First-principles data

Crystal, Case, Method, Remark, q for all EF within the Si band gap [e]
oxygen vacancy near the SiO2/Si(111) interface, "3.3 Å deep in the a-SiO2 layer measured from interface 1, bonded to 2 Si", r2SCAN, one site in one model; shallow levels aren't counted, 0.00